Simulation summary

Crystal & System & Theory & Remark & Result \\
\hline
O vacancy in a-InGaZnO4 & 168-atom model no. 2 & DD-PBE0 + transition-state theory with r2SCAN prefactors & a learned potential made the glass; not checked against measurements & activation energy of the defect's diffusivity at charge +2, 100 to 400 °C 1.16 eV; log10 of the Arrhenius prefactor of the diffusivity in cm²/s for charge +2 between 100 and 400 °C -2.0 \\
O-vacancy defect in an a-In-Ga-O film composition of In:Ga = 2:1 (atomic) & 180-atom model no. 4 & HSE06 + transition-state theory with r2SCAN prefactors & a learned potential made the glass; not checked against measurements & activation energy of the defect's diffusivity at charge +2, 100 to 400 °C 1.48 eV; log10 of the Arrhenius prefactor of the diffusivity in cm²/s for charge +2 between 100 and 400 °C -1.1 \\
interstitial H in a non-crystalline In-Ga-Zn mixed oxide (In:Ga:Zn = 1:3:6 by moles of metal) & 154-atom model no. 3 & HSE06 (relaxed in HSE06) + transition-state theory with r2SCAN prefactors & a learned potential made the glass; the activation energy is too high, to judge by measurements & activation energy of the defect's diffusivity at charge +1, 100 to 400 °C 1.13 eV; log10 of the Arrhenius prefactor of the diffusivity in cm²/s for charge +1 between 100 and 400 °C -2.0 \\
O-vacancy defect in an a-Ga-Zn-O film composition of Ga:Zn = 2:1 (atomic) & 168-atom model no. 7 & r2SCAN + transition-state theory & a learned potential made the glass; not checked against measurements; corrected for the glass's own relaxation & activation energy of the defect's diffusivity at charge +2, 100 to 400 °C 1.59 eV; log10 of the Arrhenius prefactor of the diffusivity in cm²/s for charge +2 between 100 and 400 °C -1.5 \\
interstitial H in a non-crystalline In-Ga-Zn mixed oxide (In:Ga:Zn = 10:1:1 by moles of metal) & 177-atom model no. 5 & HISS + transition-state theory with r2SCAN prefactors & a learned potential made the glass; the activation energy is too high, to judge by measurements & activation energy of the defect's diffusivity at charge +1, 100 to 400 °C 1.63 eV; log10 of the Arrhenius prefactor of the diffusivity in cm²/s for charge +1 between 100 and 400 °C -0.7 \\
an O vacancy in amorphous In-Ga-Zn oxide (In:Ga:Zn = 1:4:1) & 174-atom sample no. 1 & HSE06 + transition-state theory with r2SCAN prefactors & a learned potential made the glass; not checked against measurements; corrected for the glass's own relaxation; a lower path may be missing & activation energy of the defect's diffusivity at charge +2, 100 to 400 °C 2.24 eV; log10 of the Arrhenius prefactor of the diffusivity in cm²/s for charge +2 between 100 and 400 °C -3.0 \\
H_i in a-In-Zn-O (In:Zn = 2:1) & 168-atom model no. 3 & HISS + transition-state theory with r2SCAN prefactors & a learned potential made the glass; the activation energy is too high, to judge by measurements & activation energy of the defect's diffusivity at charge +1, 100 to 400 °C 1.77 eV; log10 of the Arrhenius prefactor of the diffusivity in cm²/s for charge +1 between 100 and 400 °C -1.9 \\
H_i in a-In-Ga-O (In:Ga = 3:1) & 180-atom model no. 8 & HSE06 + transition-state theory with r2SCAN prefactors & a learned potential made the glass; the activation energy is too high, to judge by measurements & activation energy of the defect's diffusivity at charge +1, 100 to 400 °C 1.49 eV; log10 of the Arrhenius prefactor of the diffusivity in cm²/s for charge +1 between 100 and 400 °C -1.5 \\
O-vacancy defect in an a-In-Ga-O film composition of In:Ga = 1:5 (atomic) & 180-atom model no. 8 & HSE06 + transition-state theory with r2SCAN prefactors & a learned potential made the glass; not checked against measurements & activation energy of the defect's diffusivity at charge +2, 100 to 400 °C 1.49 eV; log10 of the Arrhenius prefactor of the diffusivity in cm²/s for charge +2 between 100 and 400 °C -1.4 \\
oxygen vacancy (V_O) in amorphous indium gallium zinc oxide with In:Ga:Zn = 4:2:3 & 168-atom model no. 1 & DD-PBE0 + transition-state theory with r2SCAN prefactors & a learned potential made the glass; not checked against measurements & activation energy of the defect's diffusivity at charge +2, 100 to 400 °C 1.64 eV; log10 of the Arrhenius prefactor of the diffusivity in cm²/s for charge +2 between 100 and 400 °C 0.0 \\
interstitial H in a non-crystalline In-Ga-Zn mixed oxide (In:Ga:Zn = 1:2:1 by moles of metal) & 171-atom model no. 5 & HSE06 (relaxed in HSE06) + transition-state theory with r2SCAN prefactors & a learned potential made the glass; the activation energy is too high, to judge by measurements; the highest saddle's energy is only estimated & activation energy of the defect's diffusivity at charge +1, 100 to 400 °C 1.11 eV; log10 of the Arrhenius prefactor of the diffusivity in cm²/s for charge +1 between 100 and 400 °C -1.7 \\
oxygen vacancy (V_O) in amorphous indium gallium zinc oxide with In:Ga:Zn = 1:1:2 & 162-atom model no. 8 & HSE06 (relaxed in HSE06) + transition-state theory with r2SCAN prefactors & a learned potential made the glass; not checked against measurements; corrected for the glass's own relaxation & activation energy of the defect's diffusivity at charge +2, 100 to 400 °C 0.98 eV; log10 of the Arrhenius prefactor of the diffusivity in cm²/s for charge +2 between 100 and 400 °C -2.4 \\
H_i in a-In-Zn-O (In:Zn = 1:2) & 156-atom model no. 1 & HSE06 + transition-state theory with r2SCAN prefactors & a learned potential made the glass; the activation energy is too high, to judge by measurements & activation energy of the defect's diffusivity at charge +1, 100 to 400 °C 1.11 eV; log10 of the Arrhenius prefactor of the diffusivity in cm²/s for charge +1 between 100 and 400 °C -1.4 \\
interstitial H in amorphous In-Zn oxide (In:Zn = 1:5) & 150-atom sample no. 6 & r2SCAN + transition-state theory & a learned potential made the glass; the activation energy is too high, to judge by measurements & activation energy of the defect's diffusivity at charge +1, 100 to 400 °C 0.96 eV; log10 of the Arrhenius prefactor of the diffusivity in cm²/s for charge +1 between 100 and 400 °C -1.7 \\
interstitial H in a non-crystalline In-Ga-Zn mixed oxide (In:Ga:Zn = 2:3:1 by moles of metal) & 174-atom model no. 2 & HSE06 + transition-state theory with r2SCAN prefactors & a learned potential made the glass; the activation energy is too high, to judge by measurements & activation energy of the defect's diffusivity at charge +1, 100 to 400 °C 1.48 eV; log10 of the Arrhenius prefactor of the diffusivity in cm²/s for charge +1 between 100 and 400 °C -1.5 \\
interstitial H in amorphous In-Ga-Zn oxide (In:Ga:Zn = 5:1:6) & 162-atom sample no. 2 & DD-PBE0 + transition-state theory with r2SCAN prefactors & a learned potential made the glass; the activation energy is too high, to judge by measurements & activation energy of the defect's diffusivity at charge +1, 100 to 400 °C 0.87 eV; log10 of the Arrhenius prefactor of the diffusivity in cm²/s for charge +1 between 100 and 400 °C -2.4 \\
H_i in a-In-Ga-O (In:Ga = 1:1) & mean across samples & r2SCAN + transition-state theory & a learned potential made the glass; the activation energy is too high, to judge by measurements & activation energy of the defect's diffusivity at charge +1, 100 to 400 °C 1.36 eV \\
interstitial H in amorphous In-Ga-Zn oxide (In:Ga:Zn = 2:1:2) & 161-atom sample no. 2 & HSE06 (relaxed in HSE06) + transition-state theory with r2SCAN prefactors & a learned potential made the glass; the activation energy is too high, to judge by measurements & activation energy of the defect's diffusivity at charge +1, 100 to 400 °C 1.52 eV; log10 of the Arrhenius prefactor of the diffusivity in cm²/s for charge +1 between 100 and 400 °C -0.7 \\
interstitial H in amorphous In-Ga-Zn oxide (In:Ga:Zn = 5:1:3) & 168-atom sample no. 1 & r2SCAN + transition-state theory & a learned potential made the glass; the activation energy is too high, to judge by measurements & activation energy of the defect's diffusivity at charge +1, 100 to 400 °C 1.09 eV; log10 of the Arrhenius prefactor of the diffusivity in cm²/s for charge +1 between 100 and 400 °C -1.4 \\
O vacancy in a-Ga2O3 & 180-atom model no. 7 & HISS + transition-state theory with r2SCAN prefactors & a learned potential made the glass; not checked against measurements; corrected for the glass's own relaxation & activation energy of the defect's diffusivity at charge +2, 100 to 400 °C 2.02 eV; log10 of the Arrhenius prefactor of the diffusivity in cm²/s for charge +2 between 100 and 400 °C -0.5 \\
oxygen vacancy (V_O) in amorphous indium gallium zinc oxide with In:Ga:Zn = 2:1:1 & 171-atom model no. 2 & r2SCAN + transition-state theory & a learned potential made the glass; not checked against measurements; corrected for the glass's own relaxation & activation energy of the defect's diffusivity at charge +2, 100 to 400 °C 1.15 eV; log10 of the Arrhenius prefactor of the diffusivity in cm²/s for charge +2 between 100 and 400 °C -2.2 \\
H_i in a-In-Zn-O (In:Zn = 1:1) & 162-atom model no. 4 & HISS + transition-state theory with r2SCAN prefactors & a learned potential made the glass; the activation energy is too high, to judge by measurements; the highest saddle's energy is only estimated; corrected for the glass's own relaxation & activation energy of the defect's diffusivity at charge +1, 100 to 400 °C 1.35 eV; log10 of the Arrhenius prefactor of the diffusivity in cm²/s for charge +1 between 100 and 400 °C -1.8 \\
interstitial H in a non-crystalline In-Ga-Zn mixed oxide (In:Ga:Zn = 1:3:2 by moles of metal) & 168-atom model no. 6 & DD-PBE0 + transition-state theory with r2SCAN prefactors & a learned potential made the glass; the activation energy is too high, to judge by measurements & activation energy of the defect's diffusivity at charge +1, 100 to 400 °C 1.18 eV; log10 of the Arrhenius prefactor of the diffusivity in cm²/s for charge +1 between 100 and 400 °C -0.5 \\
an O vacancy in amorphous In-Ga oxide (In:Ga = 1:2) & 180-atom sample no. 8 & HSE06 + transition-state theory with r2SCAN prefactors & a learned potential made the glass; not checked against measurements; corrected for the glass's own relaxation; a lower path may be missing & activation energy of the defect's diffusivity at charge +2, 100 to 400 °C 2.08 eV; log10 of the Arrhenius prefactor of the diffusivity in cm²/s for charge +2 between 100 and 400 °C 0.1 \\